Simulation summary

We ran DD-r²SCAN on interstitial F in monoclinic hafnium(IV) oxide (N↑ − N↓ equivalent to 1 μB at q = 0 and 0 μB at q = -1, higher-lying local minimum at q = 0) (remark: such values missed their lab check) and found that its emission linewidth at 0 K for electron capture by the 0 charge state is 0.61 eV.